- Li8OTe3 (Pm-3m, No. 221): LDA (remark: doubtful: it includes the strain energy of another functional's geometry) ΔH_mix relative to Li2O (Fm-3m) and Li2Te (Fm-3m) 168.6 meV/atom